AM05 gives Sb4GaNAs4 (space group I-4, No. 82) a density of states N(E) averaged over approximately E_F ± 0.2 eV of 0.214 states/eV per atom. HSE06 predicts that V2MoPd (space group P4/nmm) has a density of states N(E) averaged over approximately E_F ± 0.2 eV of 0.456 states/eV per atom.